Computed values

We ran BEEF-vdW on monoclinic In2ZnAg4(100) surface (space group C2/m) (11.6 Å thick) and found that its WF is 4.12 eV. We ran HSE on the (110) surface of MnRuCoGa (space group F-43m) (8.2 Å film) and found that its WF is 4.31 eV. When tetragonal Ti2Zr3Mg(110) surface (space group P4/mmm) (4.3 Å thick) is calculated with r2SCAN+SOC, the WF is 3.67 eV. We ran r2SCAN+SOC on rhombohedral Pt3Te8(0001) surface (space group R-3) (10.8 Å thick) and found that its WF is 4.75 eV. When orthorhombic FeSb2(010) surface (space group Pnnm) (12.9 Å thick) is calculated with r2SCAN+rVV10 (remark: doubtful), the WF is 4.91 eV. When tetragonal ZnCuBa4(101) surface (space group P4/mmm) (11.5 Å thick) is calculated with optB86b-vdW, the WF is 2.63 eV. When tetragonal ZnCaBa4(110) surface (space group P4/mmm) (8.7 Å thick) is calculated with HSE, the WF is 2.37 eV. We ran r2SCAN+SOC on monoclinic Cu5Ru(100) surface (space group C2/m) (3.8 Å thick) and found that its WF is 4.81 eV.